Computed values

Calculations on an O atom (neighbours Ga at 1.82 Å (which has 4 O), Zn at 1.97 Å (4 O), In at 2.07 Å (5 O)) in a-InGaZnO (In:Ga:Zn = 3:2:1) (defect-free, melt-quenched sample 2, broadened by 1 eV, energy scale aligned to the experimental peak of ZnO) with LAK with a full core hole on r2SCAN geometries (remark: such values missed their lab check; a learned potential made the glass) yield an O K-edge XANES onset energy at σ = 0.25 Mb of 532.48 eV, a spectral centroid Ec of the oxygen K-edge absorption in the range 528 to 548 eV of 538.32 eV, an oxygen K-edge absorption peak energy (1st of 2 peaks) of 535.2 eV and an energy of the 2nd of 2 maxima in the oxygen K-edge X-ray absorption spectrum of 543.2 eV.
With r2SCAN with half a core hole, we obtain for an O atom (of a hydroxyl; neighbours Zn at 2.00 Å (which has 5 O), In at 2.18 Å (6 O), In at 2.25 Å (6 O); H at 1.007 Å; 1.01 Å from the defect) at interstitial H (charge +1; as a hydroxyl; nearest metals Ga at 2.4 Å, In at 2.5 Å, Zn at 2.6 Å, In at 2.6 Å and Zn at 3.0 Å) in a-InGaZnO (In:Ga:Zn = 2:1:1) (broadening width 1 eV, energies corrected to reproduce the experimental peak in ZnO) (remark: such values missed their lab check; a learned potential made the glass) an O K-edge XANES onset energy at σ = 0.25 Mb of 533.45 eV, a spectral centroid Ec of the oxygen K-edge absorption in the range 528 to 548 eV of 540.23 eV, an oxygen K-edge absorption peak energy (1st of 2 peaks) of 540.8 eV and an energy of the 2nd of 2 maxima in the oxygen K-edge X-ray absorption spectrum of 547.3 eV.
Calculations on an O atom (neighbours Zn at 1.94 Å (which has 4 O), Zn at 1.94 Å (4 O), Zn at 2.10 Å (5 O), In at 2.23 Å (6 O)) in amorphous indium-zinc oxide (1:5 In:Zn) (defect-free, melt-quenched sample 3, broadened by 1 eV, energy scale aligned to the experimental peak of ZnO) with r2SCAN with half a core hole (remark: such values missed their lab check; a learned potential made the glass) yield an O K-edge XANES onset energy at σ = 0.25 Mb of 531.99 eV, a spectral centroid Ec of the oxygen K-edge absorption in the range 528 to 548 eV of 538.65 eV, an oxygen K-edge absorption peak energy (1st of 3 peaks) of 534.6 eV, an energy of the 2nd of 3 maxima in the oxygen K-edge X-ray absorption spectrum of 537.1 eV and a hν at O K-edge XAS peak 3 of 3 of 543.2 eV.
Calculations on an O atom (neighbours Ga at 1.84 Å (which has 4 O), In at 2.16 Å (4 O), In at 2.19 Å (6 O), In at 2.44 Å (6 O); 2.66 Å from the defect) at an O vacancy (charge +2; the missing O was bonded to 2 In, 1 Ga and 1 Zn; nearest metals Zn at 2.3 Å, Ga at 2.3 Å, In at 2.4 Å, In at 2.4 Å and Zn at 3.7 Å) in amorphous InGaZnO4 (cooled at 3 K/ps) (1 eV broadening, energy scale calibrated to ZnO's measured peak) with r2SCAN with a full core hole (remark: such values missed their lab check; a learned potential made the glass) yield an O K-edge XANES onset energy at σ = 0.25 Mb of 532.06 eV, a spectral centroid Ec of the oxygen K-edge absorption in the range 528 to 548 eV of 538.63 eV, an oxygen K-edge absorption peak energy (1st of 2 peaks) of 533.7 eV and an energy of the 2nd of 2 maxima in the oxygen K-edge X-ray absorption spectrum of 536.2 eV.
Calculations on an O atom (neighbours Ga at 1.82 Å (which has 4 O), Ga at 1.86 Å (4 O), Zn at 2.03 Å (4 O)) in a-InGaZnO (In:Ga:Zn = 1:1:2) (defect-free, melt-quenched sample 5, broadened by 1 eV, energy scale aligned to the experimental peak of ZnO) with r2SCAN with a full core hole (remark: such values missed their lab check; a learned potential made the glass) yield an O K-edge XANES onset energy at σ = 0.25 Mb of 532.79 eV, a spectral centroid Ec of the oxygen K-edge absorption in the range 528 to 548 eV of 538.54 eV, an oxygen K-edge absorption peak energy (1st of 2 peaks) of 535.6 eV and an energy of the 2nd of 2 maxima in the oxygen K-edge X-ray absorption spectrum of 546.5 eV.
Calculations on an O atom (neighbours Ga at 1.88 Å (which has 4 O), Ga at 1.93 Å (4 O), In at 2.12 Å (6 O); 2.1 Å from the defect) at an O vacancy (charge +2; the missing O was bonded to 3 In and 1 Ga; nearest metals Ga at 2.3 Å, In at 2.3 Å, In at 2.4 Å, In at 2.7 Å and Ga at 2.9 Å) in amorphous indium-gallium oxide (1:2 In:Ga) (broadening width 1 eV, energies corrected to reproduce the experimental peak in ZnO) with LAK with a full core hole on r2SCAN geometries (remark: such values missed their lab check; a learned potential made the glass) yield an O K-edge XANES onset energy at σ = 0.25 Mb of 532.49 eV, a spectral centroid Ec of the oxygen K-edge absorption in the range 528 to 548 eV of 538.55 eV, an oxygen K-edge absorption peak energy (1st of 2 peaks) of 534.2 eV and an energy of the 2nd of 2 maxima in the oxygen K-edge X-ray absorption spectrum of 538.0 eV.
Calculations on an O atom (neighbours Zn at 1.93 Å (which has 4 O), Zn at 1.98 Å (4 O), Zn at 2.05 Å (4 O), In at 2.23 Å (6 O)) in amorphous indium-zinc oxide (1:2 In:Zn) (defect-free, melt-quenched sample 4, broadened by 1 eV, energy scale aligned to the experimental peak of ZnO) with r2SCAN with a full core hole (remark: such values missed their lab check; a learned potential made the glass) yield an O K-edge XANES onset energy at σ = 0.25 Mb of 532.02 eV, a spectral centroid Ec of the oxygen K-edge absorption in the range 528 to 548 eV of 538.47 eV, an oxygen K-edge absorption peak energy (1st of 2 peaks) of 535.0 eV and an energy of the 2nd of 2 maxima in the oxygen K-edge X-ray absorption spectrum of 545.2 eV.
Calculations on an O atom (neighbours Zn at 1.90 Å (which has 4 O), Zn at 1.92 Å (4 O), Zn at 1.93 Å (4 O)) in amorphous gallium-zinc oxide (1:2 Ga:Zn) (defect-free, melt-quenched sample 7, broadened by 1 eV, energy scale aligned to the experimental peak of ZnO) with r2SCAN with a full core hole (remark: such values missed their lab check; a learned potential made the glass) yield an O K-edge XANES onset energy at σ = 0.25 Mb of 531.45 eV, a spectral centroid Ec of the oxygen K-edge absorption in the range 528 to 548 eV of 538.41 eV, an oxygen K-edge absorption peak energy (1st of 4 peaks) of 533.0 eV, an energy of the 2nd of 4 maxima in the oxygen K-edge X-ray absorption spectrum of 534.4 eV, a hν at O K-edge XAS peak 3 of 4 of 536.7 eV and an energy of the 4th of 4 peaks in the oxygen K-edge X-ray absorption spectrum of 541.3 eV.
Calculations on an O atom (neighbours Ga at 1.87 Å (which has 4 O), Ga at 1.90 Å (4 O), Ga at 2.03 Å (4 O); 2.38 Å from the defect) at an O vacancy (charge 0; the missing O was bonded to 1 In and 2 Ga; nearest metals Ga at 1.4 Å, In at 1.7 Å, Ga at 2.6 Å, Ga at 3.5 Å and Ga at 3.5 Å) in amorphous indium-gallium oxide (1:5 In:Ga) (broadening width 1 eV, energies corrected to reproduce the experimental peak in ZnO) with r2SCAN with half a core hole (remark: such values missed their lab check; a learned potential made the glass; includes a lasting rearrangement of the glass) yield an O K-edge XANES onset energy at σ = 0.25 Mb of 531.66 eV, a spectral centroid Ec of the oxygen K-edge absorption in the range 528 to 548 eV of 538.76 eV, an oxygen K-edge absorption peak energy (1st of 3 peaks) of 535.7 eV, an energy of the 2nd of 3 maxima in the oxygen K-edge X-ray absorption spectrum of 538.5 eV and a hν at O K-edge XAS peak 3 of 3 of 544.2 eV.
With r2SCAN with a full core hole, we obtain for an O atom (neighbours In at 2.05 Å (which has 5 O), In at 2.14 Å (6 O), In at 2.20 Å (6 O)) in amorphous indium-zinc oxide (5:1 In:Zn) (defect-free, melt-quenched sample 5, broadened by 1 eV, energy scale aligned to the experimental peak of ZnO) (remark: such values missed their lab check; a learned potential made the glass) an O K-edge XANES onset energy at σ = 0.25 Mb of 531.16 eV, a spectral centroid Ec of the oxygen K-edge absorption in the range 528 to 548 eV of 538.25 eV, an oxygen K-edge absorption peak energy (1st of 3 peaks) of 533.2 eV, an energy of the 2nd of 3 maxima in the oxygen K-edge X-ray absorption spectrum of 536.4 eV and a hν at O K-edge XAS peak 3 of 3 of 540.0 eV.
With r2SCAN with half a core hole, we obtain for an O atom (neighbours Ga at 1.80 Å (which has 4 O), In at 2.08 Å (5 O), In at 2.11 Å (6 O)) in a-InGaZnO (In:Ga:Zn = 4:1:1) (defect-free, melt-quenched sample 5, broadened by 1 eV, energy scale aligned to the experimental peak of ZnO) (remark: such values missed their lab check; a learned potential made the glass) an O K-edge XANES onset energy at σ = 0.25 Mb of 532.14 eV, a spectral centroid Ec of the oxygen K-edge absorption in the range 528 to 548 eV of 538.71 eV, an oxygen K-edge absorption peak energy (1st of 2 peaks) of 534.8 eV and an energy of the 2nd of 2 maxima in the oxygen K-edge X-ray absorption spectrum of 539.0 eV.
Calculations on an O atom (of a hydroxyl; neighbours Zn at 1.89 Å (which has 4 O), Zn at 2.04 Å (5 O), In at 2.30 Å (6 O); H at 0.970 Å; 0.97 Å from the defect) at interstitial H (charge +1; as a hydroxyl; nearest metals Zn at 2.3 Å, Zn at 2.4 Å, Ga at 2.5 Å, In at 2.9 Å and In at 2.9 Å) in a-InGaZnO (In:Ga:Zn = 2:1:3) (broadening width 1 eV, energies corrected to reproduce the experimental peak in ZnO) with LAK with a full core hole on r2SCAN geometries (remark: such values missed their lab check; a learned potential made the glass) yield an O K-edge XANES onset energy at σ = 0.25 Mb of 533.60 eV, a spectral centroid Ec of the oxygen K-edge absorption in the range 528 to 548 eV of 539.68 eV, an oxygen K-edge absorption peak energy (1st of 3 peaks) of 535.8 eV, an energy of the 2nd of 3 maxima in the oxygen K-edge X-ray absorption spectrum of 539.4 eV and a hν at O K-edge XAS peak 3 of 3 of 542.2 eV.
With r2SCAN with half a core hole, we obtain for an O atom (neighbours Ga at 1.86 Å (which has 4 O), Ga at 1.89 Å (6 O), In at 2.17 Å (6 O)) in amorphous indium-gallium oxide (2:1 In:Ga) (defect-free, melt-quenched sample 8, broadened by 1 eV, energy scale aligned to the experimental peak of ZnO) (remark: such values missed their lab check; a learned potential made the glass) an O K-edge XANES onset energy at σ = 0.25 Mb of 532.64 eV, a spectral centroid Ec of the oxygen K-edge absorption in the range 528 to 548 eV of 539.08 eV, an oxygen K-edge absorption peak energy (1st of 2 peaks) of 535.1 eV and an energy of the 2nd of 2 maxima in the oxygen K-edge X-ray absorption spectrum of 539.0 eV.
With r2SCAN with a full core hole, we obtain for an O atom (neighbours Ga at 1.79 Å (which has 4 O), In at 2.08 Å (5 O), In at 2.11 Å (6 O)) in amorphous In-Ga-Zn oxide (In:Ga:Zn = 2:3:1) (defect-free, quenched sample 8, 1 eV broadening, energy scale calibrated to ZnO's measured peak) (remark: such values missed their lab check; a learned potential made the glass) an O K-edge XANES onset energy at σ = 0.25 Mb of 532.04 eV, a spectral centroid Ec of the oxygen K-edge absorption in the range 528 to 548 eV of 538.47 eV, an oxygen K-edge absorption peak energy (1st of 3 peaks) of 534.2 eV, an energy of the 2nd of 3 maxima in the oxygen K-edge X-ray absorption spectrum of 537.6 eV and a hν at O K-edge XAS peak 3 of 3 of 541.7 eV.
With LAK with a full core hole on r2SCAN geometries, we obtain for an O atom (of a hydroxyl; neighbours Ga at 1.84 Å (which has 4 O), Zn at 2.03 Å (4 O); H at 0.987 Å; 0.99 Å from the defect) at interstitial H (charge +1; as a hydroxyl; nearest metals Zn at 2.3 Å, Zn at 2.4 Å, Zn at 2.4 Å, Ga at 2.6 Å and Zn at 3.1 Å) in amorphous gallium-zinc oxide (1:5 Ga:Zn) (broadening width 1 eV, energies corrected to reproduce the experimental peak in ZnO) (remark: such values missed their lab check; a learned potential made the glass; includes a lasting rearrangement of the glass) an O K-edge XANES onset energy at σ = 0.25 Mb of 533.85 eV, a spectral centroid Ec of the oxygen K-edge absorption in the range 528 to 548 eV of 539.77 eV and an O K-edge XAS peak position (only peak) of 539.6 eV.
Calculations on an O atom (neighbours Ga at 1.84 Å (which has 4 O), Ga at 1.85 Å (4 O), Ga at 2.02 Å (4 O)) in amorphous Ga-Zn oxide (Ga:Zn = 5:1) (defect-free, quenched sample 5, 1 eV broadening, energy scale calibrated to ZnO's measured peak) with r2SCAN with half a core hole (remark: such values missed their lab check; a learned potential made the glass) yield an O K-edge XANES onset energy at σ = 0.25 Mb of 532.77 eV, a spectral centroid Ec of the oxygen K-edge absorption in the range 528 to 548 eV of 539.20 eV, an oxygen K-edge absorption peak energy (1st of 4 peaks) of 534.3 eV, an energy of the 2nd of 4 maxima in the oxygen K-edge X-ray absorption spectrum of 537.2 eV, a hν at O K-edge XAS peak 3 of 4 of 539.5 eV and an energy of the 4th of 4 peaks in the oxygen K-edge X-ray absorption spectrum of 545.0 eV.